Calculated properties

An O atom (bonded to 2 In and 1 Ga; 3.00 Å from the defect) at an O vacancy (charge +2; the missing O was bonded to 1 In, 1 Ga and 1 Zn; nearest metals Ga at 2.1 Å, Zn at 2.1 Å, In at 2.2 Å, Ga at 3.1 Å and Ga at 3.3 Å) in In-Ga-Zn oxide (amorphous, 3:2:1 metal atomic ratio) was studied in LAK on r2SCAN geometries (remark: such values missed their lab check; a learned potential made the glass), where its oxygen-17 quadrupolar coupling C_Q equals 4.54 MHz.
thermal ALD of NiSi2 from Ni(EtCp)2 first and SiH2I2 second, on an Si-terminated NiSi2(111) surface (doses: 10 Pa for 2 s then 100 Pa for 10 s, with 5 s purges) was studied in a mean-field microkinetic model on r2SCAN+rVV10//rev-vdW-DF2 (worse than guessing on published processes) (remark: this model missed its lab check; growth from the precursor alone may be false; the model has no sink for the precursor's carbon, so any that stays limits growth; saturation is unsure, as dense layers rebuild the surface; no growth of NiSi2; that may be false, as this functional puts deposition too far uphill), where its net Ni loading per cycle at T = 100 °C equals 0.00 atoms/nm², its net Si loading per cycle at T = 100 °C equals 0.00 atoms/nm², its net Ni loading per cycle at T = 200 °C equals 0.00 atoms/nm² and its net Si loading per cycle at T = 200 °C equals 0.00 atoms/nm².
a single Mn adatom on free-standing pristine monolayer h-BN under 6% biaxial tensile strain (relaxed adsorption geometry) was studied in r2SCAN+rVV10 (remark: this method missed its lab check), where its absolute out-of-plane displacement from the sheet mid-plane equals 3.41 angstrom.
A substitutional C impurity at the O site in B1 MgO (net magnetization 2 μB (q = +2), 3 μB (q = +1)) was studied in r²SCAN (remark: one charge is never the lowest (negative U); one vibration describes it poorly; from an extrapolated curve; such values missed their lab check), where its Huang–Rhys factor on the q = +2 potential energy surface, starting from the q = +1 structure equals 20 and its Huang–Rhys factor on the q = +1 potential energy surface, starting from the q = +2 structure equals 120.
Zr/Pt(111) (single adatom) was studied in PBEsol (remark: the same calculation in r2SCAN+rVV10 missed its lab check on metal adatoms), where its Eb of the adatom relative to the free atom (negative = bound) equals -8.583 eV.
a single W adatom on the Ru_0.75Ga_0.25 top layer of Ru(0001) was studied in r2SCAN+rVV10 (remark: not checked against measurements; the slab's magnetism may be an artefact; the added element's arrangement is assumed), where its activation energy for adatom hopping along the easiest direction equals 1.385 eV.
Within r²SCAN, a free-standing [110] nanowire (d = 1.02 nm) of TaN (Fm-3m, no. 225) (Ta12N12 per period, 24 atoms in total) is found to have a bond deficit of the ideal cut normalised to the bulk bond count (r_cut = 2.64 Å) of 21 % and a fraction of atoms with CN < CN_bulk in the ideal bulk-truncated structure of 58 %.
Within r2SCAN+rVV10, WF6 on (111)-oriented diamond with a single hydrogen atom bonded to every surface carbon (intact molecule, surface coverage 1.14 nm^-2) (remark: the gap nearly closes, so it's sensitive to the cell and method) is found to have a shortest nonbonded distance from W of the adsorbed species to H of the substrate surface of 3.56 angstrom and a largest W-F bond length change upon adsorption of 0.025 angstrom.